{"compound": "free-standing (111) slab of polar orthorhombic (Pca21) Hf0.5Zr0.5O2 with 5 cation layers", "system": "P ∥ c, alternating Hf/Zr planes, 1 × (NH2⁻ on the P+ face, H⁺ on the P− face) adsorbed per 45 Å²", "method": "r²SCAN on r²SCAN+rVV10 geometries", "remark": "not checked against measurements", "surface energy (mean of both faces, relative to the crystal and free NH3 at 0 K) [J/m2]": 1.1, "energy relative to the bulk monoclinic (P21/c) phase and free NH3 at 0 K [meV per cation]": 365.7, "energy of the crystal that it was cut from relative to the bulk monoclinic (P21/c) phase [meV per cation]": 54.6, "energy change from the bare film (per pair of charges put on the faces, taking up NH3, negative if favorable) [eV]": -1.788}
{"compound": "isolated HfO2(110) slab of 5 cation layers cleaved from the bulk polar orthorhombic Pmn21 phase", "system": "4 adsorbed H2O per face per 47 Å² surface unit cell, indices based on a 3.4 × 5.1 × 3.8 Å unit cell", "method": "one-shot HSE06 on r²SCAN+rVV10 orbitals and geometries", "remark": "the same calculation in r2SCAN+rVV10 missed its lab check", "surface energy (mean of both faces, relative to the crystal and free H2O at 0 K) [J/m2]": -0.3, "energy change from the bare film (per H2O taken up, negative if favorable) [eV]": -1.135}
{"compound": "free-standing (101) slab of polar orthorhombic (Pca21) ZrO2 with 6 cation layers", "system": "P ∥ c, 1×2 cell, 1 O²⁻ moved (P− face → P+ face) per 74 Å²", "method": "r²SCAN+rVV10", "remark": "not checked against measurements", "surface energy (mean of both faces) [J/m2]": 2.0, "energy relative to the bulk monoclinic (P21/c) phase [meV per cation]": 788.4, "energy of the crystal that it was cut from relative to the bulk monoclinic (P21/c) phase [meV per cation]": 34.8, "energy change from the bare film (per pair of charges put on the faces, negative if favorable) [eV]": -0.926, "vacuum level at the polarization's positive face minus that at its negative face [eV]": 0.28, "change in ionisation energy from the bare film (from the bulk band edge, mean of both faces) [eV]": 0.14}